Calculations on zinc-blende indium(III) phosphide [F-43m, cubic] (applied [110]–[001] shear of +3.6%) with PBE+D3(BJ) yield an energy relative to the unstrained cell of 4.363 meV/atom and a shear stress of 1.506 GPa.
With PET-OMat-S (machine-learned potential), we obtain for NaPbI3 [Pm-3m, cubic] a bulk modulus of 16 GPa.
With GGA-PBEsol, we obtain for CoCu5 [P4/mmm, tetragonal] a net magnetic moment of 0.3 μB/atom.
Calculations on rock-salt lanthanum monoarsenide [Fm-3m, cubic] ((110) in-plane biaxial strain of -0.5%) with PBE+D4 yield an energy relative to the unstrained cell of 0.648 meV/atom and a mean in-plane stress, positive in tension of -0.706 GPa.
With GGA-PBEsol, we obtain for Pb2SSe [R-3m] (started as R-3m) (remark: doubtful: it includes the strain energy of another functional's geometry) a formation energy of -0.5 eV/atom.
With CHGNet 0.3.0 (machine-learned potential), we obtain for Si3Ge5 [P-43m] (-1% biaxial strain in the (001) plane) a lowest optical phonon at the zone centre (negative if imaginary) of 22.09 cm⁻¹.
With GGA-PBEsol, we obtain for Sn3GeSi2N8 [Pm] (-1.2% biaxial strain in the (001) plane) a lattice constant a of 7.887 Å, a lattice constant b of 3.154 Å, a lattice constant c of 8.106 Å, a density of 5.441 g/cm³, a mean distance to the nearest neighbour of 1.858 Å and a shortest distance from Sn to its first shell of neighbours of 1.973 Å.
Calculations on tetragonal moly disilicide ((110) in-plane biaxial strain of -2%) with optB86b-vdW yield a density of states within about 0.2 eV of the Fermi level of 0.080 states/eV per atom.